DFT results

formula; space group; theory; result
orthorhombic BaPbSi₂O₆; No. 63; r²SCAN; "electrons per atom (filled shells, Si 3p) 0.9; band centre from the valence band top (filled shells, Si 3p) -4.60 eV; electrons per atom (filled shells, O 2p) 5.2; band centre from the valence band top (filled shells, O 2p) -2.61 eV"
rhombohedral Sr₃RhO₆; No. 148; r²SCAN; "electrons per atom (filled shells, Rh 4d) 6.4; band centre from the valence band top (filled shells, Rh 4d) -4.62 eV; electrons per atom (filled shells, O 2p) 5.0; band centre from the valence band top (filled shells, O 2p) -1.70 eV"
SrMg3(P2O7)2; P21/c; r²SCAN; "electrons per atom (filled shells, P 3p) 1.1; band centre from the valence band top (filled shells, P 3p) -5.14 eV; electrons per atom (filled shells, O 2p) 5.1; band centre from the valence band top (filled shells, O 2p) -2.75 eV"
Gd2AgHg; Fm-3m; r²SCAN; "electrons per atom (filled shells, Hg 5d) 9.8; band centre from the Fermi level (filled shells, Hg 5d) -7.84 eV"
triclinic C₁₄N₄Cl₄F₆; No. 2; r²SCAN+rVV10; "electrons per atom (filled shells, C 2p) 2.2; band centre from the valence band top (filled shells, C 2p) -5.55 eV; electrons per atom (filled shells, N 2p) 3.5; band centre from the valence band top (filled shells, N 2p) -3.36 eV; electrons per atom (filled shells, Cl 3p) 5.0; band centre from the valence band top (filled shells, Cl 3p) -2.75 eV"
monoclinic LaAc(BO₃)₂; No. 15; r²SCAN; "electrons per atom (filled shells, La 5d) 1.1; band centre from the valence band top (filled shells, La 5d) -3.04 eV; electrons per atom (filled shells, La 4f) 0.2; band centre from the valence band top (filled shells, La 4f) -1.90 eV; electrons per atom (filled shells, Ac 6d) 1.0; band centre from the valence band top (filled shells, Ac 6d) -2.75 eV"
K3Y(BO3)2; P-3m1; r²SCAN; "electrons per atom (filled shells, O 2p) 5.0; band centre from the valence band top (filled shells, O 2p) -2.58 eV"
C12H11Br4NO2; P21; r²SCAN+rVV10; "electrons per atom (filled shells, C 2p) 2.6; band centre from the valence band top (filled shells, C 2p) -4.69 eV; electrons per atom (filled shells, H 1s) 0.7; band centre from the valence band top (filled shells, H 1s) -4.91 eV; electrons per atom (filled shells, O 2p) 4.5; band centre from the valence band top (filled shells, O 2p) -3.40 eV"
rhombohedral Rh₄GaGe₃; No. 146; r²SCAN; "electrons per atom (filled shells, Ge 4s) 1.3; band centre from the Fermi level (filled shells, Ge 4s) -9.40 eV; electrons per atom (filled shells, Ge 4p) 2.6; band centre from the Fermi level (filled shells, Ge 4p) -4.45 eV"
orthorhombic Nd₆N₃S₄Cl; No. 62; r²SCAN; "electrons per atom (filled shells, Cl 3p) 5.4; band centre from the valence band top (filled shells, Cl 3p) -5.10 eV"
tetragonal MoFe₂GaN; No. 123; r²SCAN; "electrons per atom (filled shells, Mo 4d) 5.2; band centre from the Fermi level (filled shells, Mo 4d) -3.08 eV; electrons per atom (filled shells, Fe 3d) 6.7; band centre from the Fermi level (filled shells, Fe 3d) -2.64 eV; electrons per atom (filled shells, Ga 4s) 1.2; band centre from the Fermi level (filled shells, Ga 4s) -7.75 eV"
hexagonal Y₂O₂S (yttrium oxysulfide); No. 194; r²SCAN; "electrons per atom (filled shells, Y 4d) 1.4; band centre from the valence band top (filled shells, Y 4d) -3.01 eV; electrons per atom (filled shells, O 2p) 4.9; band centre from the valence band top (filled shells, O 2p) -2.79 eV; electrons per atom (filled shells, S 3p) 4.8; band centre from the valence band top (filled shells, S 3p) -1.54 eV"
hexagonal Yb₄OCl₆; No. 186; r²SCAN; "electrons per atom (filled shells, Yb 5d) 0.9; band centre from the valence band top (filled shells, Yb 5d) -6.70 eV; electrons per atom (filled shells, Yb 4f) 13.9; band centre from the valence band top (filled shells, Yb 4f) -0.17 eV; electrons per atom (filled shells, O 2p) 4.9; band centre from the valence band top (filled shells, O 2p) -5.34 eV"
rhombohedral Sr₃Al₂(SeO₃)₆; No. 167; r²SCAN; "electrons per atom (filled shells, Al 3p) 0.7; band centre from the valence band top (filled shells, Al 3p) -4.85 eV; electrons per atom (filled shells, Se 4p) 2.1; band centre from the valence band top (filled shells, Se 4p) -4.83 eV; electrons per atom (filled shells, O 2p) 5.0; band centre from the valence band top (filled shells, O 2p) -2.64 eV"
tetragonal Sc₂IrPt; No. 123; r²SCAN; "electrons per atom (filled shells, Sc 3d) 1.8; band centre from the Fermi level (filled shells, Sc 3d) -3.20 eV; electrons per atom (filled shells, Ir 5d) 8.1; band centre from the Fermi level (filled shells, Ir 5d) -3.22 eV; electrons per atom (filled shells, Pt 5d) 9.0; band centre from the Fermi level (filled shells, Pt 5d) -3.89 eV"
monoclinic K₂Pr₄O₂Cl₉; No. 11; r²SCAN+rVV10; "electrons per atom (filled shells, Cl 3p) 5.5; band centre from the valence band top (filled shells, Cl 3p) -5.96 eV"
Cr2VTe6; C2/m; r²SCAN+rVV10; "electrons per atom (filled shells, Te 5p) 4.3; band centre from the Fermi level (filled shells, Te 5p) -2.65 eV"
triclinic C₁₇H₁₈N₂OS; No. 2; r²SCAN+rVV10; "electrons per atom (filled shells, N 2p) 3.6; band centre from the valence band top (filled shells, N 2p) -6.16 eV; electrons per atom (filled shells, S 3p) 4.4; band centre from the valence band top (filled shells, S 3p) -1.19 eV"
tetragonal UTcNi₂; No. 123; r²SCAN; "electrons per atom (filled shells, U 6d) 3.5; band centre from the Fermi level (filled shells, U 6d) -3.27 eV; electrons per atom (filled shells, U 5f) 2.9; band centre from the Fermi level (filled shells, U 5f) -1.63 eV; electrons per atom (filled shells, Tc 4d) 6.1; band centre from the Fermi level (filled shells, Tc 4d) -2.39 eV"
tetragonal Y₅GaAl₂; No. 140; r²SCAN; "electrons per atom (filled shells, Al 3p) 2.5; band centre from the Fermi level (filled shells, Al 3p) -1.66 eV"
YPd2Ge2; I4/mmm; r²SCAN; "electrons per atom (filled shells, Y 4d) 2.0; band centre from the Fermi level (filled shells, Y 4d) -2.46 eV; electrons per atom (filled shells, Pd 4d) 9.3; band centre from the Fermi level (filled shells, Pd 4d) -3.59 eV; electrons per atom (filled shells, Ge 4s) 1.3; band centre from the Fermi level (filled shells, Ge 4s) -9.36 eV"
hexagonal K₆InS₄; No. 186; r²SCAN+rVV10; "electrons per atom (filled shells, K 3p) 5.9; band centre from the Fermi level (filled shells, K 3p) -16.41 eV; electrons per atom (filled shells, In 5s) 1.0; band centre from the Fermi level (filled shells, In 5s) -8.47 eV; electrons per atom (filled shells, In 5p) 1.7; electrons per atom (filled shells, S 3p) 5.1"
tetragonal CeRh₂Sn₂; No. 129; r²SCAN; "electrons per atom (filled shells, Sn 5s) 1.3; band centre from the Fermi level (filled shells, Sn 5s) -7.92 eV; electrons per atom (filled shells, Sn 5p) 2.6; band centre from the Fermi level (filled shells, Sn 5p) -3.09 eV"
hexagonal La₃Mg₂Ag₃; No. 193; r²SCAN; "electrons per atom (filled shells, La 5d) 2.5; band centre from the Fermi level (filled shells, La 5d) -1.43 eV; electrons per atom (filled shells, La 4f) 0.1; band centre from the Fermi level (filled shells, La 4f) -1.54 eV; electrons per atom (filled shells, Ag 4d) 9.7; band centre from the Fermi level (filled shells, Ag 4d) -5.22 eV"